First-principles data

| compound | symmetry | case | theory | remark | result |
|---|---|---|---|---|---|
| Ga2V2O7 | C2/m | - | HSE | doubtful: it includes the strain energy of another functional's geometry | E_form -2.21 eV/atom |
| LuSc3CS3 | Amm2 | - | GGA-PBEsol | - | cell volume per atom 16.5 Å^3/atom |
| Pt3TeS4Se | - | nanosheet | HISS | doubtful | E_vac − E_VBM 6.24 eV |
| (100)-oriented Cu8In surface | I4/mmm | film thickness 3.9 Å | r²SCAN | - | surface energy per unit area 1.69 J m-2 |
| (100)-oriented Ag7Cu2 surface | C2/m | film thickness 8.6 Å | HSE | - | vacuum work function 4.05 eV |
| LaGaAl2O6 | P-1 | - | HSE | doubtful: the cell and its end members may not have kept one structure | mixing energy relative to LaAlO3 and GaAlO3 in the P21/m structure 15.80 meV atom⁻¹ |
| TaRu2 | I41/amd | (001) surface, 18.0 Å film | r²SCAN | - | DOS near E_F (about ±0.2 eV) 0.889 states/eV per atom |
| TiV3C2AsP | Cm | - | GGA-PBEsol | doubtful: the average over energy may be far from the value at the Fermi level itself, and can even change the other way | DOS near E_F (about ±0.4 eV) 0.412 states/eV per atom |
| (10-10)-oriented Ru3Co surface | P63/mmc | film thickness 9.1 Å | r²SCAN | - | calculated energy gap 0.00 eV |
| (010)-oriented ordered AgCl0.5Br0.5 surface | Fmm2 | film thickness 5.9 Å | PBEsol+D3(BJ) | doubtful: it includes the strain energy of another functional's geometry | surface energy per unit area 0.24 J m-2 |
| ZB indium(III) arsenide | - | Nb_In, 12.5% Nb-doped | PBEsol+DMFT | - | long-time d-shell moment in the paramagnet (maximum over sites) 1.644 Bohr magnetons; maximum instantaneous local moment of a d shell 2.202 Bohr magnetons |
| Rb4PbBr6 | R-3c | V_Rb^× (6-fold site), 44-atom simulation cell | r²SCAN | - | mean outward NN displacement Δr around the defect 0.055 Å; largest displacement of a host atom 0.131 Å |